HSE06 gives rhombohedral MgZrO<sub>3</sub> (magnesium zirconate) in R3c, No. 161 a total (electronic + ionic) dielectric constant of 18.2. r2SCAN predicts that Gd2S3-type Y2O3 in Pnma has a total (electronic + ionic) dielectric constant of 24.6. As measured, Y2O3 (Ia-3) has a static permittivity of 15 (gate dielectric).